## rhombohedral BaTiO3
GW (G₀W₀@LDA) results
computed band gap Eg: 4.0 eV
measured: BaTiO3 (P4mm): band gap 3.3 eV (n-type)

## SrGaGeH (space group P3m1), +2% biaxial strain in the (10-10) plane
PBE+rVV10L results
computed minimum direct energy gap: 0.152 eV